Calculated properties

Calculations on a Mo atom (bonded to 2 O and 2 Cl, and to O of the surface) of intact adsorbed MoO2Cl2 on bare wurtzite ZnO(10-10) (coverage 0.75 per nm²) with r2SCAN on r2SCAN+rVV10 geometries (remark: partly dissociated, with a bond stretched by over 18%; at best metastable, as a reacted form is lower; less sure, as electrons probably drifted into a level that the hole pulls down) yield a Bader charge of Mo (with the core hole, counting its charge) of 2.21 e and an adsorbate's gain of Bader electrons with the core hole (which overstates the charge transfer) of 0.58.